According to ωB97M-V/SMD//B3LYP-D4 with no outer waters, [MoO2(C3H2O4)(C3H3O4)(H2O)]⁻ in aqueous solution (distorted octahedral, singlet, ligand bound by 3 carboxyl O, protonated at carboxyl O; ligand, in any protonation state: malonate) has an intrinsic atomic orbital charge on Mo of 1.87 e, an intrinsic atomic orbital charge on the C3H2O4 ligand of -1.24 e, an intrinsic atomic orbital charge on the C3H3O4 ligand of -0.55 e, a mean intrinsic atomic orbital charge per oxo ligand of -0.57 e, an intrinsic atomic orbital charge on the water ligand of 0.06 e and an intrinsic atomic orbital charge on the most positive H of 0.425 e.